First-principles data

We ran r²SCAN+rVV10 on the band of the C-H stretch of CH bonded to two C and Ru (5 modes per cell) at the reacting site after the step N-H* + RuCp2 → N-Ru(C5H5)* + CpH on β-Si₃N₄(0001) surface terminated with 6.0 NH₂ and 6.0 NH per nm² (lateral cell size 1.5 nm²) (remark: such values missed their lab check in r2SCAN+rVV10; the product may have lower forms) and found that its min. harmonic freq. in the band is 3187 cm-1 and its ν̃_harm of the band's highest-wavenumber component is 3215 cm-1.
We ran r²SCAN+rVV10 on the band of the rock of CH3 bonded to N (the 4th highest in wavenumber of 4 such; 3 modes per cell) at the reacting site after the step Hf-O-H* + SiH(NMe2)3 → Hf-O-SiH(NMe2)2* + HNMe2 (earlier: HfCl4 binds at O-H and loses Cl as HCl, then H2O replaces the grafted group's Cl with OH, releasing HCl (three times)) on α-cristobalite SiO2(101) with 4.9 single silanols per nm² (1.6 nm² cell) (remark: such values missed their lab check in r2SCAN+rVV10; the product may have lower forms) and found that its min. harmonic freq. in the band is 1091 cm-1 and its ν̃_harm of the band's highest-wavenumber component is 1119 cm-1.